Calculated properties

Task: estimate the r²SCAN+U result for Fe₂MnCoO₆ (space group R3, no. 146).
Answer: density 5.38 g/cc